First-principles data

We ran DFT-PBEsol on Zn substituting for Ag (site 1 of 3) in SrAg6As2 in P4/mmm (1 in 24) and found that its density of states within about 0.4 eV of the Fermi level is 0.323 states/eV per atom.
We ran DFT-PBEsol on Na2PuCl6 in C2/m and found that its largest spin moment on one atom is 4.281 μB.